Simulation summary

Ti2NbVO8 [P1] was studied in DFT (PBEsol), where its crystallographic density Dx equals 4.809 g/cc, its average nearest-neighbor distance equals 1.921 Å, its lattice constant a equals 4.630 Å, its b equals 5.493 Å, its cell parameter along the c axis equals 5.497 Å and its average distance d_avg from V to the 6 nearest atoms equals 1.962 Å.
AlIn2GaO6 [R3] was studied in DFT (PBEsol), where its crystallographic density Dx equals 6.439 g/cc, its average nearest-neighbor distance equals 1.977 Å, its lattice constant a equals 5.236 Å, its cell parameter along the c axis equals 13.76 Å, its average distance d_avg from In to the 6 nearest atoms equals 2.182 Å and its average distance d_avg from Al to the 6 nearest atoms equals 1.949 Å.